DFT results

non-crystalline SiO2 with 1 mol of OH per 6 mol of Si (simulation cell Si36O75H6), reaction Si-O + NH3 → Si-NH2 + H-O of one molecule with one Si-O bond, attack on the Si of an SiO4 unit at one 1.64 Å bond chosen for a low saddle point, leaving O shared by 2 Si with a bridging angle of 120° by r2SCAN+rVV10 (remark: this method missed its lab check on reaction energies; the glass is a bond-switching model) -> energy of reaction from the separated gas molecule and glass, negative when energetically favored -0.04 eV
*SiHF2 → *SiHF + *F over Rh(111) by RPBE//rev-vdW-DF2 (remark: not checked against measurements) -> energy of reaction with all species adsorbed separately 1.11 eV
elementary step (CH3)3CNH2* → CH3C(CH2)(CH3)NH2* + H* at the N/Ti-terminated (100) surface of TiN by optB88-vdW//rev-vdW-DF2 (remark: not checked against measurements) -> energy of reaction with all species adsorbed separately 0.79 eV
the reaction PF* → F* + P* on Al/Ir-terminated IrAl(110) by optB88-vdW//rev-vdW-DF2 (remark: not checked against measurements; an adsorbate has partly split) -> energy of reaction with all species adsorbed separately 0.02 eV
elementary step TaI2* + * → TaI* + I* on TaSi2(10-12) with Si termination by RPBE//rev-vdW-DF2 (remark: this method puts whole depositions too far uphill; the surface itself rearranges) -> energy of reaction with all species adsorbed separately -0.42 eV
clean Ru(0001), reaction CCTBA → Co2(CO)6* + C6H10* (CCTBA = dicobalt hexacarbonyl tert-butylacetylene), lateral cell area: 1.01 nm² by RPBE//r2SCAN+rVV10 (remark: not checked against measurements; other bonds change too) -> annealed-surface reaction energy, separated reactants to adsorbed products -2.79 eV
SiO2(101) surface (α-cristobalite) bearing 4.9 OH/nm² as single silanols, reaction O-InMe2* + O3 → O-InMe(OOOMe)* (oxidant's insertion; following O-H* + InMe3 → O-InMe2* + CH4; the grafted In is bonded to one O and one OH of the surface), 1.63 nm² slab cell by r2SCAN+rVV10 (remark: not checked against measurements) -> reaction energy from separated reactants to product -2.71 eV, E(product, best site found) − E(separated reactants) -3.04 eV
reaction Rh(acac)3* → Rh(CH3C(O)CHC(CH2)O)(acac)2* + H* on Si-terminated MnP-type RhSi(011) (axes b < a < c), acac: acetylacetonate by RPBE//rev-vdW-DF2 (remark: this method puts whole depositions too far uphill) -> energy of reaction with all species adsorbed separately -1.53 eV
*CFO → *CO + *F over Ir(211) by r2SCAN+rVV10//rev-vdW-DF2 (remark: not checked against measurements) -> energy of reaction with all species adsorbed separately -1.13 eV
amorphous SiOCN containing 11 atomic percent hydrogen (modeled as Si40O40N18C10H14), reaction Si-N + H2 → Si-H + H-N of one molecule with one Si-N bond, lowest-lying among such bonds considered by PBE0-D3(BJ) on r2SCAN+rVV10 geometries (remark: the same calculation in r2SCAN+rVV10 missed its lab check on reaction energies; the glass is a bond-switching model) -> energy of reaction from the separated gas molecule and glass, negative when energetically favored -0.31 eV
non-crystalline SiC hydrogenated to 42 at.% H (cell formula Si40C44H60), reaction Si-C + HF → Si-F + H-C of one molecule with one Si-C bond, one representative site: d(Si–C) = 1.92 Å, attacked Si neighbors 4 C, leaving C neighbors 2 H + 2 Si, ∠Si–C–X = 103°, 109°, 120° from this bond by PBE0-D3(BJ) on r2SCAN+rVV10 geometries (remark: the same calculation in r2SCAN+rVV10 missed its lab check on reaction energies; the glass is a bond-switching model) -> energy of reaction from the separated gas molecule and glass, negative when energetically favored -0.04 eV
elementary step SiH2CH2CHCH2* → SiHCH2CHCH2* + H* at the Co/Si-terminated (110) surface of CoSi2 by rev-vdW-DF2 (remark: not checked against measurements; the surface itself rearranges) -> energy of reaction with all species adsorbed separately 0.03 eV
reaction CuO(dmap)* → Cu(dmap)* + O* on Cu(111), dmap: 1-dimethylamino-2-propoxide by rev-vdW-DF2 (remark: this method puts whole depositions too far uphill) -> energy of reaction with all species adsorbed separately 0.20 eV
*SiHCH2CHCH2 → *CH2CHCH2 + *SiH on the Si-terminated (111) facet of NiSi2 by r2SCAN+rVV10//rev-vdW-DF2 (remark: not checked against measurements) -> energy of reaction with all species adsorbed separately 0.47 eV
non-crystalline HfO2 with 6.7 surface OH groups per square nanometer, reaction [C2H5O]* + HfI4 → I* + [C2H5O]HfI3 at a full inhibitor layer of ethanol (bound by EtOH + OH* → C2H5O* + H2O; 5.9 per nm²), lateral cell area: 1.19 nm² by optB88-vdW//r2SCAN+rVV10 (remark: not checked against measurements; one patch of a glass that a learned potential made; other bonds change too) -> ΔE_rxn (separated reactants → separated products) 0.15 eV
the reaction SiH4* + Cl* → SiH3* + HCl* on Si-terminated C54-TiSi2(111) precovered with 7.3 Cl per nm², 1.36 nm² cell by optB88-vdW//rev-vdW-DF2 (remark: not checked against measurements; the surface itself rearranges; the layer rearranges into a lower form than its reference; an adsorbed state may be short-lived; the layer has a lower arrangement that the search missed; may include a further rebuilding of the surface) -> energy of reaction with all species adsorbed separately 0.57 eV
the reaction Al(CH3CH(CH2)CH3)3* → Al(CH3CH(CH2)CH3)2* + CH3CH(CH2)CH3* on Al/Sc-terminated Al3Sc(111) by optB88-vdW//rev-vdW-DF2 (remark: this method puts whole depositions too far uphill) -> energy of reaction with all species adsorbed separately -0.35 eV
the reaction CCN* → C2* + N* on Al/Co-terminated CoAl(110) by RPBE//rev-vdW-DF2 (remark: not checked against measurements; the program warned about an electronic state) -> energy of reaction with all species adsorbed separately 0.31 eV
reaction Ru(acac)2(CO)* → Ru(acac)(CO)* + acac* on Al-terminated RuAl(100), acac: acetylacetonate by r2SCAN+rVV10//rev-vdW-DF2 (remark: this method puts whole depositions too far uphill) -> energy of reaction with all species adsorbed separately 0.04 eV
hydroxylated m-ZrO2(-111) with 4.5 × 10¹⁴ bridging OH/cm², reaction C5H13O2Si* + H* → C3H8 + C2H6O2Si* at a full inhibitor layer of trimethoxy(propyl)silane (bound by Si(nPr)(OMe)3 + H* → SiC5H13O2* + CH4O; 2.3 per nm²), lateral cell area: 1.33 nm² by rev-vdW-DF2//r2SCAN+rVV10 (remark: r2SCAN+rVV10 missed its lab check on layers' densities and losses; other bonds change too) -> reaction energy to the separated products 0.64 eV
clean Mo(110), reaction RuCp2 → Ru(C5H5)* + C5H5* (RuCp2 = bis(cyclopentadienyl)ruthenium), lateral cell area: 1.12 nm² by RPBE//r2SCAN+rVV10 (remark: not checked against measurements) -> energy of the adsorbed products relative to the separated reactants -2.04 eV
Si(100)-(2×1), with one H on each dimer atom, reaction Si-H* + HfCp(NMe2)3 → Si-NMe2* + HfH(C5H5)(NMe2)2 (HfCp(NMe2)3 = (cyclopentadienyl)tris(dimethylamido)hafnium), 1.18 nm² cell by r2SCAN+rVV10 (remark: not checked against measurements) -> energy of the adsorbed products relative to the separated reactants -0.25 eV, ΔE_rxn (separated reactants → separated products) 0.35 eV, desorption energy of the gaseous by-product 0.60 eV
MoSi2(110) surface step SiClF2(a) → SiClF(a) + F(a) (tetragonal phase, Mo/Si-terminated) by rev-vdW-DF2 (remark: not checked against measurements) -> energy of reaction with all species adsorbed separately 0.76 eV
clean anatase TiO2(101), etch step *TiCl3 + HCl(g) → *TiCl3-Cl + H (on 1 O) (HCl splitting its H-Cl bond; once the site has reacted with 3 HCl), lateral cell area of 1.16 nm² by ωB97M-V//r2SCAN+rVV10 (remark: not checked against measurements; other bonds change too; the product isn't quite the equation's) -> reaction energy relative to the separated reactants -0.86 eV